We ran DFT-PBEsol on Ga2BN2As [Imm2, #44] and found that its volume is 12.1 Å^3/atom.

When Te substituting for Cl in a sheet of MnSn2O2Cl2 (1 in 10) is calculated with DFT (r2SCAN) (remark: not the ground state), the unit-cell edge length a is 3.620 angstrom, the lattice constant b is 11.98 angstrom, the vertical distance between the top and bottom atoms is 3.918 angstrom, the average nearest-neighbor distance at the 2-coordinate dopant site is 2.783 angstrom and the per-atom area change ΔA/A0 is -0.452 %.

When LiScPdSn [F-43m, #216] is calculated with DFT (LDA) (remark: doubtful: it includes the strain energy of another functional's geometry), the E_f is -0.87 eV atom⁻¹.

We ran r2SCAN+D3(BJ) on a 2D sheet of AlPSe3 [R3, #146] (1 monolayer) (remark: doubtful) and found that its ionization energy is 4.73 eV.

We ran DFT-PBEsol on a Si dopant on a Ga site (SiGa) in ZrCu2Ga [Fm-3m, #225] (site fraction 1/8) and found that its DOS within ~0.4 eV of EF is 0.307 states/eV per atom.

When a film, in (110) orientation, of RuPt3 (parent-cubic {100} orientation, thickness of about 10 Å, with replacement of the outermost platinum by nickel) is calculated with DFT-PBEsol, the average nearest-neighbour interatomic distance is 2.536 angstrom, the vertical distance between the top and bottom atoms is 7.308 angstrom and the first-neighbor distance from a substitutional site to the film's host atoms is 2.451 angstrom.

We ran DD-r2SCANH on neutral antisite Fe on the Ca sublattice (FeCa) in CaFeTaO5 [C2/c, #15] (supercell of 32 atoms) and found that its calculated energy of the lowest unoccupied state relative to the highest occupied state is 1.986 eV, its net spin magnetisation per cell is 4 μB and its largest local spin magnetic moment μ_spin is 4.140 μB.

When In2HfO5 [Cmcm, #63] is calculated with MACE-MPA-0+D3(BJ) (machine-learned potential) (remark: without LO-TO splitting), the highest Γ-point phonon frequency is 720 1/cm.

We ran DFT (r2SCAN) on CePd2In8 [C2/m, #12] and found that its calculated electronic band gap is 0.00 eV.

When Pt substituting for Ni in Ni3In [Pm-3m] (1 in 24) is calculated with hybrid DFT (HSE06) (remark: doubtful: the cells may be in different spin or electronic states, so their differences needn't come from the stated change), the DOS within ~0.4 eV of EF is 0.343 states/eV per atom, the spin polarisation near the Fermi level is -23.35 %, the net spin magnetisation per cell is 11.94 μB and the largest local spin magnetic moment μ_spin is 0.762 μB.

We ran DFT-PBEsol on a Ni dopant on a Cu site (NiCu) in AuCu3 [P63/mmc, #194] (site fraction 1/18) and found that its DOS within ~0.4 eV of EF is 0.354 states/eV per atom.

We ran hybrid DFT (HSE06) on a vanadium dopant on a Si site in tetragonal silicon disulfide [I-42d, #122] (site fraction 1/8) and found that its calculated max. energy gap near EF is 2.203 eV, its calculated energy of the lowest unoccupied state relative to the highest occupied state is 2.203 eV, its net spin magnetisation per cell is 1 μB and its largest local spin magnetic moment μ_spin is 1.024 μB.